Computed values

Within r²SCAN+rVV10, the band of the Si-O stretch of OH bonded to Si (mixed with the bend of OH bonded to Si; motion of the slab's own bonds; the highest in wavenumber of 3 such; one mode per cell) at the reacting site after the step (O)2Hf(NEtMe)2* + H2O → (O)2Hf(NEtMe)(OH)* + HNEtMe (earlier: Hf(NEtMe)4 binds at O-H and loses NEtMe as HNEtMe, then the grafted group loses NEtMe as HNEtMe to another O-H) on amorphous SiO2 slab bearing 4.1 OH per square nanometer of surface (1.5 nm² cell) (remark: one small patch, and a learned potential made the glass; the product may have lower forms) is found to have an average length of the stretching bonds of 1.596 angstrom, an interatomic force constant along the bond axis, from the Cartesian Hessian of 31.4 eV/Å² and a relative contribution of the named vibration to the band of 62 %.